First-principles data

## SiC [P63mc], Bi on Si's site at the quadruple Shockley stacking fault (4,4) on (0001), 4H polytype, Zhdanov numbers counted towards the Si face, charge +1, relative to its hexagonal site in the bulk on the polar fault's lower-energy side
PBEsol on rescaled r2SCAN geometries (VASP) results
remark: not checked against measurements; uncertain by about 0.01 eV from the potential step across the fault
site energy at 0.9 Å from the fault center toward the anion face (hexagonal stacking): 0.125 eV
E_seg (cubic stacking, 1.6 Å from the fault midplane toward the cation face): 0.197 eV

## Si [Fd-3m], interstitial He at the extrinsic stacking fault on (111), charge 0, relative to its lowest site in the bulk
HSE06 on r2SCAN geometries (VASP) results
remark: not checked against measurements
segregation energy at a site with 4 silicon neighbours, 0.4 Å from the fault centre: 0.023 eV
segregation energy at a site with 6 silicon neighbours, 3.1 Å from the fault centre: -0.318 eV